Compound, Symmetry, Case, Theory, Magnetic moment of Fe (at the transition state) [μB], Relaxation volume (at the transition state) [Å³], Shortest Fe-Al distance (at the transition state) [Å], Shortest Fe-V distance (at the transition state) [Å]
V2AlC, P6_3/mmc, "vacancy-assisted iron migration, replacing aluminum, with an aluminum-site vacancy as its partner", DFT-r2SCAN, 2.96, -0.7, 2.43, 2.45